DFT results

[r2SCAN+rVV10] Ba-Mo co-doped m-HfO₂ (P21/c), 6.25 cat% Ba and 6.25 cat% Mo, fully relaxed, single Hf₂₈Ba₂Mo₂O₆₄ SQS: mean bond length of Mo = 1.892 Å